Computed values

## C15 LaMg<sub>2</sub>
r2SCAN results
magnetic moment: 0.00 Bohr magnetons per atom

## HfTaP<sub>2</sub>(110) [Imm2, No. 44]
r2SCAN results
E<sub>surf</sub>: 1.93 J/m^2

## Gd<sub>3</sub>PtP<sub>3</sub> [P6<sub>3</sub>/mmc, No. 194]
r2SCAN results
enthalpy of formation: -1.65 eV/atom

## bismuth orthoarsenate(101) [I4<sub>1</sub>/a, No. 88]
r2SCAN results
IP: 6.60 eV

## ordered Na<sub>0.5</sub>Li<sub>0.5</sub>C<sub>6</sub> [P-6m2, No. 187], spin-orbit: if heavy
r2SCAN results
logarithmically averaged phonon energy ħω_log: 102.1 meV
clean-limit London penetration depth (r2SCAN, with any spin-orbit correction): 42 nm
r2SCAN superconducting coherence length in the clean limit, including any spin-orbit correction: 924 nm
relative spread of the superconducting gap over the Fermi surface (r2SCAN, with any SOC correction): 14 %
λ<sub>ep</sub>⟨(ħω)²⟩ in r²SCAN, including any correction for spin–orbit coupling: 7208 meV²

## HfCuSi(013) [Pnma, No. 62]
PBEsol results
WF: 4.24 eV

## Nb<sub>2</sub>Mo<sub>3</sub>Ge<sub>3</sub> [I4/m, No. 87]
r2SCAN results
enthalpy of formation: -0.31 eV/atom

## YScZr<sub>2</sub>N<sub>4</sub> [P4/mmm, No. 123], spin-orbit: if heavy
phonons alone in r²SCAN, at 300 K results
phonon contribution to the electrical resistivity at room temperature at the r2SCAN level, with any spin-orbit coupling (SOC) correction included: 15.97 micro-ohm cm
electron MFP at room temperature (r²SCAN, incl. SOC correction if any): 8.4 nm

## Ni3PH [R-3c]
r2SCAN results
magnetic moment: 0.00 Bohr magnetons per atom

## tetragonal lithium metaborate
DD-RSH-CAM results
calculated DD-RSH-CAM direct–fundamental gap difference E<sub>g</sub>,dir − E<sub>g</sub>: 0.03 eV

## silicon(IV) oxide [I-42d, No. 122], temperature: 600
Boltzmann equation in r²SCAN results
directionally averaged lattice contribution to the thermal conductivity at 600 K (DFT, r2SCAN): 4.9 W/(m·K)
lattice contribution to the thermal conductivity along the least conducting axis at 600 K, calculated by solving the BTE with the r²SCAN functional: 4.84 W/(m·K)
κ<sub>L</sub>,max/κ<sub>L</sub>,min at 600 K (r2SCAN, BTE): 1.01
mean relative phonon linewidth at 600 K (BTE, r2SCAN): 5.90 %
off-diagonal share of the lattice thermal conductivity at 600 K from r2SCAN Boltzmann transport: 16.00 %

## tellurium pentoxide [P2<sub>1</sub>, No. 4], temperature: 300
Boltzmann equation in PET-MAD, on a structure that the potential relaxed and DFT didn't results
wave-like tunneling fraction of κ<sub>L</sub> at room temperature from the Boltzmann transport equation with a machine learning potential: 3.30 %
relative weight of the four-phonon channel in the scattering of phonons that carry heat, from MLIP-based Boltzmann transport at room temperature: 10.0 %
phonon mean free path at 50% cumulative lattice thermal conductivity at room temperature (BTE, machine-learning potential): 40.8 nm
aa component of the lattice thermal conductivity tensor at room temperature (phonon Boltzmann equation, ML interatomic potential): 6.49 W/(m·K)
MLIP-based phonon thermal conductivity in the b direction at room temperature from Boltzmann transport theory: 8.46 W/(m·K)
lattice thermal conductivity along the c axis at room temperature (BTE, MLIP): 2.89 W/(m·K)

## Mg<sub>19</sub>CoO<sub>20</sub> [P4/mmm, No. 123]
r²SCAN+U results
bulk modulus: 168 GPa

## PaGe [C2/m, No. 12]
r2SCAN results
ρ: 10.83 g/cm³
E<sub>hull</sub> (compound itself excluded from the hull): 85 meV atom⁻¹
cohesive energy per atom: 5.59 eV/atom
DOS at E<sub>F</sub>: 1.19 per eV per atom

## Mn<sub>4</sub>Fe<sub>8</sub>GeSi<sub>3</sub> [R-3m, No. 166]
r2SCAN results
largest atom-resolved magnetic moment: 2.80 μ_B
net magnetization: 0.00 T
absolute DOS spin polarization at E<sub>F</sub>: 0.00 %
energy gain of the FM state over the most stable alternative spin configuration: -89 meV per magnetic atom

## Ba<sub>3</sub>GaN<sub>3</sub>HF [Pnma, No. 62]
r²SCAN with the gap of HSE06, with independent particles results
film k at 193 nm: 1.24
thin-film refractive index (n) at λ = 193 nm: 1.82